orthorhombic ZnHgS<sub>2</sub> (010) surface [Pna2<sub>1</sub>, no. 33], 11.9 Å thick film by HISS => computed direct band gap 2.751 eV
orthorhombic SrO<sub>4</sub>Cl<sub>2</sub> [Ccce, no. 68], nanosheet, 2 layers thick by HSEsol => computed direct band gap 4.516 eV